one Hf atom on free-standing monolayer h-BN with a four-atom hole (one N and its three neighbours) whose 6 rim atoms each carry one H, at the transition state for passing through | r2SCAN+rVV10 | minimum Hf–B separation: 2.74 Å | E_def of the sheet: 2.11 eV
a free-standing (110) film of 8 cation layers cut from monoclinic (P21/c) Hf0.5Zr0.5O2, Hf and Zr in alternate planes, at +1.5% biaxial strain, bare | one-shot HSE06 on r2SCAN+rVV10 orbitals and geometries (remark: this method missed its lab check; the k-mesh can miss a band edge) | IE from the bulk valence band edge (higher-E_vac face): 6.84 eV | IP (bulk VBM, lower-vacuum-level side): 6.81 eV
non-crystalline In–Ga–Zn oxide with [In]:[Ga]:[Zn] = 2:2:1, 14 Zn atoms, defect-free, quenched sample 1 | DFT-r2SCAN (remark: not checked against measurements; a learned potential made the glass) | mean initial-state 1s binding energy of the 11 Zn atoms bound to 4 O minus that of all Zn atoms: 0.03 eV | mean initial-state 1s binding energy of the 3 Zn atoms bound to 5 O minus that of all Zn atoms: -0.10 eV
interstitial O in amorphous In-Ga-Zn oxide (In:Ga:Zn = 1:2:1), at a site where it rests at charge 0 as a peroxide ion, with O bonded to Ga at 1.89 Å, Zn at 2.09 Å, and O bonded to Zn at 2.03 Å, In at 2.16 Å, Fermi level at the conduction band minimum, against ½O2 | DFT-r2SCAN (remark: a learned potential made the glass; not checked against measurements, and a related check on crystals missed; a single hole may be bound too weakly; one site in one model; a lower form of another sort isn't counted) | energy of formation for charge state -1: 0.28 eV
reaction Zn(C2H5)* + H* → Zn* + C2H6* on Ru(0001) precovered with 11.8 O per nm², 1.02 nm² cell | rev-vdW-DF2 (remark: the barrier may be too low, as DFT didn't follow the whole path; DFT didn't follow the whole path) | Zn–C distance in the transition state, breaking bond: 2.14 Å | C-H separation at the saddle point for the nascent bond: 1.65 Å | magnitude of the TS imaginary frequency with the slab atoms held fixed: 1182 cm-1 | net charge on the adsorbate at the saddle point (Bader partitioning): 0.54 e | zero-point energy contribution to the forward activation barrier: -0.06 eV
a-C:H (36 at.% H, C96H54), one CO molecule, at one cell's lowest site, centred 2.3 Å from the nearest atom of the undisturbed glass, closest contact O to H 2.38 Å | r2SCAN on r2SCAN+rVV10 geometries (remark: not checked against measurements; the glass is a bond-switching model; for the intact gas, which may also react with the glass) | solution energy E_sol (gas-phase reference, negative = bound): 0.08 eV
amorphous form of InGaZnO4, O atom (neighbours Ga at 1.81 Å (which has 4 O), Zn at 1.94 Å (4 O), Zn at 2.01 Å (3 O), Zn at 2.46 Å (5 O); 2.49 Å from the defect) at interstitial H (charge -1; as H on metal; nearest metals Zn at 1.7 Å, Zn at 1.8 Å, Ga at 3.0 Å, Ga at 3.0 Å and Zn at 3.2 Å) | LAK on r2SCAN geometries (remark: such values missed their lab check; a learned potential made the glass; usually not the lowest form at this charge; the sign means little, as η is near 1) | ¹⁷O quadrupolar coupling constant C_Q: 2.94 MHz | quadrupole asymmetry parameter η: 0.89
non-crystalline In–Ga–Zn oxide with [In]:[Ga]:[Zn] = 1:4:1, Ga atom (bonded to 6 O; 2.51 Å from the defect) at interstitial H (charge +1; as a hydroxyl; nearest metals Ga at 2.4 Å, Ga at 2.5 Å, Ga at 2.6 Å, Ga at 2.6 Å and In at 2.7 Å) | LAK on r2SCAN geometries (remark: such values missed their lab check; a learned potential made the glass) | gallium-71 quadrupolar coupling C_Q: -12.2 MHz
gas-phase reaction TaCl3(NH2)2 → TaCl2(NH2)2 + Cl | a collision-limit estimate on r2SCAN-D4//PBE0-D3(BJ) (remark: not checked against measurements) | log₁₀ of the upper-bound high-pressure-limit rate coefficient in s⁻¹ at 200 °C: -26.9 | log₁₀ of the upper-bound high-pressure-limit rate coefficient in s⁻¹ at 300 °C: -19.2 | log₁₀ of the upper-bound high-pressure-limit rate coefficient in s⁻¹ at 400 °C: -13.8
a-Ga-Zn-O (cation ratio Ga:Zn = 1:2), Zn atom (bonded to 5 O; 2.93 Å from the defect) at interstitial H (charge +1; as a hydroxyl; nearest metals Ga at 2.4 Å, Zn at 2.4 Å, Zn at 2.4 Å, Zn at 2.7 Å and Zn at 2.9 Å) | DFT-r2SCAN (remark: not checked against measurements; a learned potential made the glass; includes a lasting rearrangement of the glass; without the cell's charged background, about 0.2 eV higher per unit of positive charge; with the core hole its sign may differ) | Zn 1s XPS binding energy shift (initial-state approximation) referenced to the mean of all Zn sites in the defect-free film: 0.10 eV | initial-state contribution to the Zn 1s binding energy shift, referenced to the same atom with no defect present: 0.10 eV
reaction SiH2(OH)-SiH3 + H2O (Si-Si cleavage, aqueous, Si cluster model), 3 further explicit waters, in pure water, direct path with no adduct | ωB97M-V/SMD//B3LYP-D4 (remark: this method missed its lab check; in ωB97M-V/SMD it lies below a neighboring minimum, so is no barrier from that side) | ΔG(TS2, 2 H transfers) vs. separated reactants at 25 °C: 76.2 kJ mol⁻¹
first intermediate in the aqueous cleavage of the Si-N bond of Si(OH)2F-NHSiH3 (a cluster model of silicon nitride) by acid hydrolysis with H3O⁺, 3 further explicit waters, etchant at 1 mol/L, associative path; at this point: adduct | B3LYP-D4/C-PCM | silicon–nitrogen separation along the bond to the leaving group: 1.936 Å
CCCHCC* → CHCC* + C2* on the Sc/Si-terminated ScSi(010) surface (lattice parameters c < a < b) | harmonic transition-state theory on optB88-vdW//rev-vdW-DF2 (remark: the same calculation in rev-vdW-DF2 missed its lab check on barriers) | decadic logarithm of the forward rate coefficient in s⁻¹ at 200 °C: 1.0 | decadic logarithm of the forward rate coefficient in s⁻¹ at 300 °C: 3.1 | decadic logarithm of the forward rate coefficient in s⁻¹ at 400 °C: 4.6
the reaction SiOH* → OH* + Si* on Ru/Si-terminated CsCl-type RuSi(110) | harmonic transition-state theory on r2SCAN+rVV10//rev-vdW-DF2 (remark: the same calculation in rev-vdW-DF2 missed its lab check on barriers; no saddle was found on the path) | decadic logarithm of the forward rate coefficient in s⁻¹ at 200 °C: -2.0 | decadic logarithm of the forward rate coefficient in s⁻¹ at 300 °C: 0.7 | decadic logarithm of the forward rate coefficient in s⁻¹ at 400 °C: 2.6 | log10 of the reverse rate constant in s⁻¹ at 300 °C, per site at unit coverages: 11.6
zircon-type hafnium orthosilicate, P on the O site (P_O) | r2SCAN with HSE06 band edges (remark: the host's gap may be too narrow; this method missed its lab check) | (+1/0) level relative to the valence band maximum: 3.25 eV | (+1/0) level's depth below the conduction band minimum: 3.99 eV | (0/-1) level relative to the valence band maximum: 4.08 eV | (0/-1) level's depth below the conduction band minimum: 3.16 eV
the reaction Ti(N(CH3)2)2* → Ti(N(CH3)2)* + N(CH3)2* on Si-terminated C49-TiSi2(021) (axes a < c < b) | RPBE//rev-vdW-DF2 | reaction barrier measured from the adsorbed reactant: 0.04 eV